Simulation summary

Within WC, Sr4As2ClBr (P1) (remark: doubtful: it includes the strain energy of another functional's geometry) is found to have a formation energy from the elements of -1.83 eV per atom.
Within OFR2, HfAu4Zn (F-43m) is found to have a formation energy from the elements of 0.00 eV per atom.